Computed values

AFQMC predicts that trigonal Ca$_3$As$_2$ [P$\bar{3}$m1] has an E$_{coh}$ of 3.505 eV atom⁻¹.

AFQMC gives CaBeSbH [P3m1] an E$_{coh}$ of 3.291 eV atom⁻¹.

AFQMC gives monoclinic SiSeS [P2/m] an E$_{coh}$ of 3.982 eV atom⁻¹.

AFQMC gives Sr2AsBr [C2/m, No. 12] an E$_{coh}$ of 3.702 eV atom⁻¹.

AFQMC gives ZnSiP2 [P-4m2] an E$_{coh}$ of 3.609 eV atom⁻¹.

AFQMC gives orthorhombic RbHO [Cmc2$_1$] an E$_{coh}$ of 3.417 eV atom⁻¹.

AFQMC gives B3 AlAs an E$_{coh}$ of 3.884 eV atom⁻¹. When it is measured, the cohesive energy is 774 kJ/mol (zincblende, heat of atomization at 298 K, from thermochemical data).

AFQMC predicts that cubic antiperovskite Mg$_3$NP has an E$_{coh}$ of 3.502 eV atom⁻¹.

AFQMC gives CdI2-type GeI2 [P-3m1] an E$_{coh}$ of 2.573 eV atom⁻¹. As measured, GeI2 (P-3m1) has a cohesive energy of 2.31 eV per atom (heats of formation).

AFQMC gives trigonal BiSI [P3m1] an E$_{coh}$ of 2.761 eV atom⁻¹.

AFQMC gives hexagonal AlN [P6$_3$/mmc] an E$_{coh}$ of 5.502 eV atom⁻¹. Experimentally, AlN (wurtzite, P63mc) has a cohesive energy of 5.8 eV per atom.

AFQMC predicts that tetragonal ordered Ba$_{0.5}$Ca$_{0.5}$Te [P4/mmm] has an E$_{coh}$ of 4.029 eV atom⁻¹.

AFQMC gives cubic InBr [Fm$\bar{3}$m] an E$_{coh}$ of 2.748 eV atom⁻¹.

AFQMC gives rhombohedral ordered LiMg$_{0.5}$Zn$_{0.5}$H$_3$ [R3] an E$_{coh}$ of 2.247 eV atom⁻¹.

AFQMC gives monoclinic SbSeBr [P2$_1$/m] an E$_{coh}$ of 2.727 eV atom⁻¹.

AFQMC predicts that B2S3 [Cmc21] has an E$_{coh}$ of 4.695 eV atom⁻¹. Experiment gives B2S3 (phase not stated) a cohesive energy of 4.4 eV per atom (heats of formation).

AFQMC predicts that rhombohedral ordered Al$_{0.5}$Ga$_{0.5}$F$_3$ [R$\bar{3}$] has an E$_{coh}$ of 4.829 eV atom⁻¹.

AFQMC gives Mg2SeTe [P3m1] an E$_{coh}$ of 3.301 eV atom⁻¹.

AFQMC predicts that tetragonal SrMgO$_2$ [P4/mmm] has an E$_{coh}$ of 4.823 eV atom⁻¹.

AFQMC predicts that tetragonal ordered Al$_2$Sn$_{0.5}$Si$_{0.5}$Se [I$\bar{4}$] has an E$_{coh}$ of 3.807 eV atom⁻¹.

AFQMC gives CsNaLiF3 [I4mm] an E$_{coh}$ of 3.972 eV atom⁻¹.

AFQMC gives NiAs-type BaO [P6$_3$/mmc] an E$_{coh}$ of 5.076 eV atom⁻¹. In experiments on BaO (Fm-3m), the cohesive energy is 241 kcal/mol (298 K).

AFQMC gives monoclinic ZnN$_2$F$_2$ [C2/m] an E$_{coh}$ of 4.082 eV atom⁻¹.

AFQMC gives tetragonal K$_2$Na$_2$OSe [P4mm] an E$_{coh}$ of 2.744 eV atom⁻¹.

AFQMC gives SnS2 [I-42d] an E$_{coh}$ of 3.577 eV atom⁻¹. Experiment gives SnS2 (P-3m1) a cohesive energy of 3.49 eV per atom (heats of formation).

AFQMC gives tetragonal BeO [I4/m] an E$_{coh}$ of 6.079 eV atom⁻¹. Measurements on BeO (P63mc) find a cohesive energy of 6.07 eV per atom (atomization enthalpy at 298 K, from measured heats, thermochemical cycle).

AFQMC predicts that Al2Te2ClI [P1] has an E$_{coh}$ of 3.338 eV atom⁻¹.

AFQMC gives RbLi2F3 [I4/mmm] an E$_{coh}$ of 4.220 eV atom⁻¹.

AFQMC predicts that rhombohedral LiCNS [R3m] has an E$_{coh}$ of 4.679 eV atom⁻¹.

AFQMC predicts that trigonal NaLiZnTe$_2$ [P3m1] has an E$_{coh}$ of 2.652 eV atom⁻¹.

AFQMC gives KBr3 [R-3m] an E$_{coh}$ of 2.172 eV atom⁻¹.

AFQMC predicts that fluorite-type SrCl2 [Fm-3m] has an E$_{coh}$ of 4.349 eV atom⁻¹. As measured, SrCl2 (Fm-3m) has a cohesive energy of 295.9 kcal/mol.